Simulation summary

* a-InGaZnO (In:Ga:Zn = 3:1:1), Ga atom (bonded to 4 O; 3.49 Å from the defect) at interstitial H (charge -1; as a hydroxyl; nearest metals Ga at 2.5 Å, In at 2.7 Å, In at 3.0 Å, In at 3.0 Å and In at 3.3 Å): HSE06 on r²SCAN geometries (remark: such values missed their lab check; a learned potential made the glass; it may ionize in a larger cell; metals trap two of the electrons, and in HSE06 such forms are almost never as stable as charge +1; includes a lasting rearrangement of the glass) C_Q (e²qQ/h) of ⁷¹Ga 13.1 MHz
* a-InGaZnO (In:Ga:Zn = 2:1:2), Ga atom (bonded to 5 O; to 4 O without the defect; 2.53 Å from the defect) at an O vacancy holding one H (charge -1; as H on metal; the missing O was bonded to 3 In; nearest metals In at 2.1 Å, In at 2.1 Å, In at 2.2 Å, Ga at 3.3 Å and In at 3.3 Å): r2SCAN (remark: such values missed their lab check; a learned potential made the glass; metals trap two of the electrons, and in HSE06 such forms are almost never as stable as charge +1) C_Q (e²qQ/h) of ⁷¹Ga 15.7 MHz, quadrupole asymmetry parameter η 0.54
* a-InGaZnO (In:Ga:Zn = 4:2:3), Ga atom (bonded to 4 O; 2.82 Å from the defect) at interstitial H (charge +1; as a hydroxyl; nearest metals Ga at 2.3 Å, Zn at 2.4 Å, Ga at 2.8 Å, In at 3.1 Å and Zn at 3.2 Å): r2SCAN (remark: such values missed their lab check; a learned potential made the glass) C_Q (e²qQ/h) of ⁷¹Ga 18.0 MHz, quadrupole asymmetry parameter η 0.48
* a-Ga-Zn-O (cation ratio Ga:Zn = 1:2), Ga atom (bonded to 4 O at 1.82 to 1.90 Å), pristine, quenched model 1: LAK on r²SCAN geometries (remark: such values missed their lab check; a learned potential made the glass) C_Q (e²qQ/h) of ⁷¹Ga -10.2 MHz
* amorphous InGaZnO4, Ga atom (bonded to 4 O; 3.20 Å from the defect) at an O vacancy holding one H (charge -1; as H on metal; the missing O was bonded to 2 In and 1 Ga; nearest metals In at 1.9 Å, In at 2.5 Å, Ga at 3.1 Å, Ga at 3.7 Å and Ga at 3.8 Å): LAK on r²SCAN geometries (remark: such values missed their lab check; a learned potential made the glass; it may ionize in a larger cell; metals trap two of the electrons, and in HSE06 such forms are almost never as stable as charge +1) C_Q (e²qQ/h) of ⁷¹Ga -12.6 MHz
* a-InGaZnO (In:Ga:Zn = 1:1:4), Ga atom (bonded to 4 O at 1.80 to 1.89 Å), pristine, quenched model 3: LAK on r²SCAN geometries (remark: such values missed their lab check; a learned potential made the glass) C_Q (e²qQ/h) of ⁷¹Ga 10.6 MHz
* a-InGaZnO (In:Ga:Zn = 2:1:1), Ga atom (bonded to 4 O; 2.70 Å from the defect) at interstitial H (charge -1; as H on metal; nearest metals Zn at 1.6 Å, In at 2.1 Å, Ga at 2.7 Å, Zn at 2.8 Å and In at 3.2 Å): LAK on r²SCAN geometries (remark: such values missed their lab check; a learned potential made the glass; usually not the lowest form at this charge) C_Q (e²qQ/h) of ⁷¹Ga 14.0 MHz
* a-InGaZnO (In:Ga:Zn = 1:4:1), Ga atom (bonded to 4 O at 1.80 to 1.94 Å), pristine, quenched model 1: HSE06 on r²SCAN geometries (remark: such values missed their lab check; a learned potential made the glass) C_Q (e²qQ/h) of ⁷¹Ga 18.8 MHz